Simulation summary

Within r2SCAN meta-GGA, monoclinic La7RhPt4 (Cm) is found to have a La 5d partial density of states at the Fermi level per eV per La atom of 0.80, a La 4f partial density of states at the Fermi level per eV per La atom of 0.090, a Rh 4d partial density of states at the Fermi level per eV per Rh atom of 0.11 and a Pt 5d partial density of states at the Fermi level per eV per Pt atom of 0.072.
layered perovskite RbLaTa2O7 was studied in r2SCAN meta-GGA, where its mean atomic volume equals 15.3 Å³/atom.
Within r2SCAN+U shifted to the HSE06 gap, CsZnMnF6 (Imma) is found to have a real part of the refractive index for E ∥ a at 589 nm of 1.56, a n (E ∥ b, λ = 589 nm) of 1.50 and an index of refraction along c at a wavelength of 589 nm of 1.56.
orthorhombic YPtZn (Pnma) was studied in r2SCAN meta-GGA, where its mean Bader basin volume V_Bader of Y equals 15.0 Å^3, its mean Bader basin volume V_Bader of Pt equals 27.6 Å^3 and its mean Bader basin volume V_Bader of Zn equals 15.5 Å^3.